{"compound": "tetragonal PdTeI", "space_group": "P4₂/mmc", "system": "at the r2SCAN equilibrium geometry", "method": "r²SCAN + Boltzmann transport with a constant mean free path", "remark": "this method missed its lab check; without dispersion, so weakly bound layers or chains may lie too far apart; so anisotropic that a polycrystal's value can lie far from the mean", "apparent carrier density from the size of the mean Hall coefficient at 295 K [×10²² cm⁻³]": 0.106}
{"compound": "isolated slab of 5 cation layers cleaved from bulk Fm-3m fluorite CeO₂ parallel to (111)", "system": "each surface carrying 7 added H₂O per 51 Å²", "method": "PBEsol on r²SCAN+rVV10 geometries", "remark": "not checked against measurements", "energy relative to the bulk cubic (fluorite, Fm-3m) phase and free H2O at 0 K [meV per cation]": -259.6}
{"compound": "amorphous Al₂O₃ surface bearing 7.2 OH groups per nm²", "system": "reaction OH* + iPrOH → OiPr* + H2O (iPrOH = isopropanol), surface cell area 1.11 nm², p = 10 Pa", "method": "transition-state theory on optB88-vdW//r²SCAN+rVV10", "remark": "r2SCAN+rVV10 missed its lab check on sticking probabilities; one patch of a glass that a learned potential made; the slab has a lower form", "Arrhenius activation energy of the reaction from the adsorbed state (250 °C) [eV]": 0.86, "log10 of the rate constant of the reaction from the adsorbed state in s⁻¹ (250 °C)": 3.9, "log10 of the reverse rate constant in s⁻¹ (250 °C)": 8.2, "log10 of the reaction probability per collision (250 °C)": -2.4}
{"compound": "monoclinic HfO₂", "space_group": "P2₁/c", "system": "zirconium replacing hafnium, charge -1, spin 1/2, about C1 symmetry, nucleus: Zr with 7 O at 2.11 to 2.30 Å, part of the defect and with the most spin", "method": "DD-PBE0 on HSE06 geometries", "net spin on the atom (in its Voronoi cell) [electrons]": 0.430}
{"compound": "hexagonal La₂O₃", "system": "aluminum replacing lanthanum, charge -1, spin 1/2, about Cs symmetry, nucleus: La with 7 O at 2.34 to 2.77 Å, 4.09 Å from the atom with the most spin, mean of 2 alike", "method": "PBEsol on HSE06 geometries", "remark": "hardly checked against measurements for such a metal; the cell is far too small for this state; the orbital term is left out, and may be large; the isotropic part lacks core polarization", "isotropic ¹³⁹La hyperfine coupling a [MHz]": 14.1, "axial ¹³⁹La hyperfine coupling b (A∥ = a + 2b) [MHz]": -0.24}
{"compound": "isolated Mo⁰–Rh⁰ atom pair", "system": "lowest-lying state found, unrestricted orbitals", "method": "scalar-relativistic MP2", "remark": "unlike r2SCAN's", "net number of unpaired spins (0.45 Å apart)": 3}
{"compound": "gaseous [Cu(OEt)]2", "method": "PBE0-D3(BJ)", "shortest Cu-O distance (centre to ligand) [Å]": 1.803, "longest Cu-O distance (centre to ligand) [Å]": 1.903, "intrinsic atomic orbital charge on the central Cu [e]": 0.69, "Bader charge on the central Cu [e]": 0.60, "distance between the two central atoms [Å]": 2.324}
{"compound": "amorphous SiO2 with 4.1 OH per nm²", "system": "reaction O-[C4H12NSi]* + MoOF4 → O-MoOF3* + [C4H12NSi]F at a full inhibitor layer of bis(dimethylamino)dimethylsilane (bound by SiMe2(NMe2)2 + H* → SiC4H12N* + C2H7N; 2.1 per nm²), less one molecule per cell,, 1.45 nm² cell", "method": "r²SCAN+rVV10", "remark": "an unconfirmed saddle; one patch of a glass that a learned potential made; the reference layer relaxed to a lower form; the slab has a lower form", "reacting Si-F distance at the transition state [Å]": 1.95, "reacting Mo-O distance at the transition state [Å]": 2.01, "reacting Si-O distance at the transition state [Å]": 2.09, "reacting Mo-F distance at the transition state [Å]": 2.07}
{"compound": "cubic RuAl", "space_group": "Pm-3m", "system": "hydrogen interstitial migration, over-barrier hopping only", "method": "r²SCAN + harmonic transition-state theory", "remark": "not checked against measurements", "ratio of deuterium's diffusivity to hydrogen's (100 °C)": 0.55, "ratio of deuterium's diffusivity to hydrogen's (400 °C)": 0.65, "ratio of deuterium's diffusivity to hydrogen's (800 °C)": 0.69}
{"compound": "gaseous CdH", "system": "name: cadmium monohydride", "method": "ωB97M-V without VV10//ωB97X-D3(BJ)", "dipole moment [D]": 0.76}
{"compound": "bixbyite In₂O₃", "system": "zinc replacing indium paired with the hydrogen interstitial, charge 0, on the In site with 6 O at 2.13 to 2.23 Å, atom: Zn with 6 O at 2.06 to 2.38 Å, part of the defect", "method": "HSE06 ΔSCF on r²SCAN geometries", "remark": "such values missed their lab check, which had only other elements", "core-level Zn 2p binding-energy shift (relative to Zn on In's site at charge -1) [eV]": 0.75}
{"compound": "the aqueous cleavage of the Si-O bond of Si(OH)3-OSi(OH)3 (a cluster model of SiO2) by water (helped by HF)", "system": "3 further explicit waters, etchant at 1 mol/L, associative path", "method": "r²SCAN-D4/SMD//B3LYP-D4", "remark": "this method missed its lab check; the change with temperature is unreliable", "log10 of the Eyring rate per bond in s⁻¹ (80 °C, 1 mol/L of etchant)": 0.4}